According to r2SCAN, ordered Sn0.5Ge0.5O2 (Pc) has a mean distance from Ge to its 4 nearest neighbours of 1.748 Å.

At the LDA level, CGeSi10 (Cm) shows a mean distance from Ge to its 4 nearest neighbours of 2.378 Å and a mean distance from C to its 4 nearest neighbours of 2.023 Å.

At the LDA level, GeLi4O10Si3 (P1) shows a mean distance from Ge to its 4 nearest neighbours of 1.742 Å.

At the PBE level, SnGe2 (C2/m) shows a mean distance from Ge to its 4 nearest neighbours of 2.581 Å.

At the LDA level, GeN2OSi (Cm) shows a mean distance from Ge to its 4 nearest neighbours of 1.802 Å.

At the r2SCAN+rVV10 level, Ge3MgO6Sn2 (Pmm2) shows a mean distance from Ge to its 4 nearest neighbours of 2.074 Å.

At the PBEsol level, GeHfN8Si4 (Pm) shows a mean distance from Ge to its 4 nearest neighbours of 1.827 Å and a mean distance from Hf to its 4 nearest neighbours of 1.975 Å.

At the LDA level, GeO8Ti3 (Imm2) shows a mean distance from Ge to its 4 nearest neighbours of 1.857 Å.

At the r2SCAN level, C3Ge2PbSi3Sn3 (Cm) shows a mean distance from Ge to its 4 nearest neighbours of 2.580 Å and a mean distance from Pb to its 4 nearest neighbours of 2.748 Å.

At the r2SCAN level, GeO8SiSn2 (C2) shows a mean distance from Ge to its 4 nearest neighbours of 1.755 Å and a mean distance from Sn to its 4 nearest neighbours of 1.949 Å.

At the r2SCAN+rVV10 level, MgSnGe4O6 (Pmm2) shows a mean distance from Ge to its 4 nearest neighbours of 2.048 Å.

At the PBE level, GeMg14N12Si (I222) shows a mean distance from Ge to its 4 nearest neighbours of 1.862 Å.

According to PBE, C10GeSi8Sn (P1) has a mean distance from Ge to its 4 nearest neighbours of 1.993 Å.

At the PBEsol level, GeLuO7ScSi (P1) shows a mean distance from Ge to its 4 nearest neighbours of 1.751 Å.

At the PBEsol level, yttrium pyrogermanate (Y2Ge2O7) (C2/m) shows a mean distance from Ge to its 4 nearest neighbours of 1.758 Å.

At the PBE level, Ge4Si7Sn3 (Cm) shows a mean distance from Ge to its 4 nearest neighbours of 2.499 Å.